## ilmenite-type ZnGeO3, +1.5% shear, axes [1-100] and [0001]
GGA-PBEsol results
average electron effective mass: 0.23 m_e

## Zr4Co5Ag3Sn4 (space group P-43m)
GGA-PBEsol results
mean density of states in a window of roughly ±0.4 eV centred on E_F: 0.571 states/eV per atom
spin polarization P close to the Fermi level: -27.92 %
Voigt–Reuss–Hill shear modulus: 33.62 GPa
polycrystalline Young's modulus (Hill): 93.93 GPa
elastic modulus C11: 169.4 GPa
elastic modulus C12: 142.7 GPa

## ordered Ba0.5Sr0.5ZrO3 (space group P4/mmm)
HSE06@PBE results
computed band gap: 5.09 eV

## Co2PtNi (space group P4/mmm)
GGA-PBEsol results
a: 3.579 Å
c: 3.652 Å
crystal density: 13.20 g/cc
average nearest-neighbor distance ⟨d_NN⟩: 2.530 Å

## Rb3Cs3Cd6AsP5 (space group P31m)
PET-OMat-S (machine-learned potential) results
atomic volume: 32.9 Å3/atom

## TlHBr2 (space group I4/mcm), +1.5% shear, axes [110] and [001]
r2SCAN meta-GGA results
m_h* (harmonic average over directions): 0.601 m_e
E(ε) − E(0): 0.117 meV/atom
shear stress: 0.092 GPa

## MgGa2O4 (space group Pnma), +3.38% shear strain between [100] and [010]
r2SCAN meta-GGA results
m_h* (harmonic average over directions): 2.656 m_e
E(ε) − E(0): 1.961 meV/atom
shear stress: 1.947 GPa

## Ni3AuIn5Sn3 (space group Cm)
HSE06 hybrid DFT results
mean density of states in a window of roughly ±0.4 eV centred on E_F: 0.297 states/eV per atom

## BaPbAl4Se4Te4 (space group C222)
SCAN results
heat of formation: -0.95 eV/atom

## Ag2CuAl (space group P4/mmm)
HSE06 hybrid DFT results
remark: doubtful: it relaxed to a cell whose proportions differ from the given one's by over 8%
elastic modulus C44: 70.36 GPa

## TiAg (space group I41/amd)
r2SCAN meta-GGA results
mean density of states in a window of roughly ±0.2 eV centred on E_F: 0.612 states/eV per atom
average Fermi velocity: 3.897 10⁵ m/s
spin polarization P close to the Fermi level: -2.49 %
Voigt–Reuss–Hill shear modulus: 43.99 GPa
polycrystalline Young's modulus (Hill): 116.7 GPa
max. atomic spin moment m_s: 1.232 μB

## HfOI2 (space group R3m), external pressure of 1.5 GPa
PET-OMAD-S+D3(BJ) (machine-learned potential) results
atomic volume: 21.6 Å3/atom

## Ti2Ge (space group I4/mcm)
GGA-PBEsol results
mean density of states in a window of roughly ±0.2 eV centred on E_F: 0.525 states/eV per atom

## WSe2 (space group P-6m2)
r2SCAN+rVV10 results
average electron effective mass: 0.53 m_e

## ordered ZnS0.25Se0.75 (space group P3m1)
GGA-PBEsol results
crystal density: 5.094 g/cc
average nearest-neighbor distance ⟨d_NN⟩: 2.394 Å
a: 3.932 Å
c: 12.92 Å
average Zn-site bond length (4 nearest neighbors): 2.413 Å

## C20H19NO4 (space group P-1), -3.6% biaxial strain in the (010) plane, other dimensions held
rVV10 results
E(ε) − E(0): 2.127 meV/atom
average of the two in-plane principal stresses (tension taken as positive): -1.286 GPa

## NbVS2Se2 (space group P-3m1), spin-unpolarized
HSE06 hybrid DFT results
mean density of states in a window of roughly ±0.4 eV centred on E_F: 0.503 states/eV per atom

## Ba4TiRuO8 (space group Cmmm), -1.5% uniaxial deformation along [010]
HSE06 hybrid DFT results
atomic volume: 15.1 Å3/atom

## palmierite-type Ba3Nb2O8, biaxially strained by -0.5% in the (0001) plane
HSE06+BSE results
binding energy E_b of the lowest-energy direct exciton: 1.231 eV
energy of the first bright exciton: 5.111 eV
refractive index at 589 nm including excitonic effects: 1.997

## Mn2Co3NiAu2N (space group Fmm2), biaxially strained by -0.75% in the (001) plane
MACE-MPA-0 (machine-learned potential) results
atomic volume: 12.2 Å3/atom

## BaZrO3 (space group I4/mcm), +4.5% shear, axes [100] and [001]
PET-OMat-S (machine-learned potential) results
remark: doubtful
E(ε) − E(0): 8.073 meV/atom
shear stress: 3.776 GPa

## Pb3Hg2S2Te3 (space group Cm), +0.8% uniaxial strain along [010]
GGA-PBEsol results
distance from tellurium to the furthest atom in its first coordination sphere: 3.226 Å
average transverse strain: -0.255 %

## SbGaO2Se (space group P4mm), biaxially strained by +1.5% in the (001) plane
vdW-DF-cx results
computed band gap: 0.40 eV

## WV2C (space group Cmcm)
PET-OMat-S (machine-learned potential) results
bulk modulus B: 292 GPa